Computed values

r2SCAN+rVV10 gives the hexagonal WS2(0001)/monoclinic Ta2O5(100) interface an interface separation energy of 0.392 J m⁻², a smallest cross-interface atomic separation of 2.98 Å and an interface dipole of -0.203 eV.

r2SCAN+rVV10 gives the orthorhombic Sc2S3(001)/cubic Si(100) interface, coincidence cell 2 an interface separation energy of 0.837 J m⁻², a smallest cross-interface atomic separation of 2.20 Å and an interface dipole of -0.177 eV.

r2SCAN+rVV10 predicts that the cubic Ag(100)/tetragonal Y2BiO2(001) interface, coincidence cell 3 has an interface separation energy of 2.25 J m⁻², a smallest cross-interface atomic separation of 2.91 Å and a work function of Ag minus that of Y2BiO2 of 0.237 eV.

r2SCAN+rVV10 predicts that Pbcm PbO(100) on Fm-3m Rb2S(111) has an interface separation energy of 0.187 J m⁻², a smallest cross-interface atomic separation of 3.65 Å and an interface dipole of 0.714 eV.

r2SCAN+rVV10 predicts that Fddd TiSi2(111) on I4/mmm NbGa3(001) has an interface separation energy of 2.34 J m⁻², a smallest cross-interface atomic separation of 2.39 Å and a work function of TiSi2 minus that of NbGa3 of 0.175 eV.

r2SCAN+rVV10 predicts that the cubic Ta(110)/rhombohedral AlF3(10-14) interface, coincidence cell 2 (remark: this method failed a lab check: work of separation) has an interface separation energy of 0.969 J m⁻².

r2SCAN+rVV10 gives the cubic NiSi2(111)/cubic Xe(111) interface (remark: this method failed a lab check: work of separation) an interface separation energy of 0.182 J m⁻².

r2SCAN+rVV10 gives the tetragonal Bi2OS2(001)/cubic MgSe(100) interface an interface separation energy of 0.833 J m⁻², a smallest cross-interface atomic separation of 2.70 Å and an interface dipole of -0.0683 eV.

r2SCAN+rVV10 gives the cubic NiSi2(110)/cubic GaN(110) interface (remark: this method failed a lab check: work of separation) an interface separation energy of 2.00 J m⁻².

r2SCAN+rVV10 gives the cubic Cu2O(110)/orthorhombic Sc2S3(001) interface an interface separation energy of 1.51 J m⁻², a smallest cross-interface atomic separation of 2.05 Å and an interface dipole of -0.0994 eV.

r2SCAN+rVV10 predicts that the hexagonal Mg(0001)/trigonal PtSe2(0001) interface has an interface separation energy of 0.774 J m⁻², a smallest cross-interface atomic separation of 2.65 Å and a work function of Mg minus that of PtSe2 of -1.08 eV.

r2SCAN+rVV10 predicts that the tetragonal Ca4Bi2O(001)/orthorhombic Bi2Al4O9(010) interface has an interface separation energy of 0.590 J m⁻², a smallest cross-interface atomic separation of 2.23 Å and an interface dipole of 1.26 eV.

r2SCAN+rVV10 predicts that the orthorhombic BaTiO3(010)/cubic CsCl(110) interface has an interface separation energy of 0.786 J m⁻², a smallest cross-interface atomic separation of 2.92 Å and an interface dipole of 1.32 eV.

r2SCAN+rVV10 predicts that the orthorhombic Y3Ge4(001)/orthorhombic CaTiO3(001) interface (remark: this method failed a lab check: work of separation) has an interface separation energy of 1.32 J m⁻².

r2SCAN+rVV10 predicts that the tetragonal PrOBr(001)/cubic Ge(110) interface, coincidence cell 2 has an interface separation energy of 0.152 J m⁻², a smallest cross-interface atomic separation of 3.25 Å and an interface dipole of -0.0608 eV.

r2SCAN+rVV10 predicts that a Co(0001)/SnO2(101) (rutile structure) stack (remark: this method failed a lab check: a work of adhesion's change between two substrates) has a work of interfacial separation per unit area of 2.38 J m⁻², an effective work of adhesion min(W_sep, 2γ_metal) of 2.38 J m⁻² and a wetting angle θ of 93.9 degrees.

r2SCAN+rVV10 gives the cubic Pt(110)/orthorhombic LaRhO3(100) interface (remark: this method failed a lab check: work of separation) an interface separation energy of 2.57 J m⁻².

r2SCAN+rVV10 gives the hexagonal CuI(10-10)/cubic InP(111)B interface an interface separation energy of 0.788 J m⁻², a smallest cross-interface atomic separation of 2.21 Å and an interface dipole of 0.562 eV.

r2SCAN+rVV10 gives Amm2 KNbO3(100) on P4mm BaTiO3(100) an interface separation energy of 1.14 J m⁻², a smallest cross-interface atomic separation of 2.00 Å and an interface dipole of -2.68 eV.

r2SCAN+rVV10 gives the hexagonal Er(0001)/rhombohedral PtCoO2(0001) interface, coincidence cell 3 an interface separation energy of 6.40 J m⁻², a smallest cross-interface atomic separation of 2.45 Å and a work function of Er minus that of PtCoO2 of -2.04 eV.

r2SCAN+rVV10 gives the cubic Ge(111)/cubic BAs(111)B interface an interface separation energy of 1.72 J m⁻², a smallest cross-interface atomic separation of 2.04 Å and an interface dipole of 0.395 eV.

r2SCAN+rVV10 predicts that the hexagonal NdGa2(10-11)/orthorhombic TiSi(001) interface, coincidence cell 2 has an interface separation energy of 1.93 J m⁻², a smallest cross-interface atomic separation of 2.36 Å and a work function of NdGa2 minus that of TiSi of -0.0851 eV.

r2SCAN+rVV10 gives the orthorhombic ScAlN2(110) [wurtzite (10-10)]/cubic Ge(110) interface an interface separation energy of 1.47 J m⁻², a smallest cross-interface atomic separation of 1.95 Å and an interface dipole of -1.86 eV.

r2SCAN+rVV10 gives I4/mcm SrS2(001) on F-43m CdSe(100) an interface separation energy of 1.52 J m⁻², a smallest cross-interface atomic separation of 2.52 Å and an interface dipole of 0.315 eV.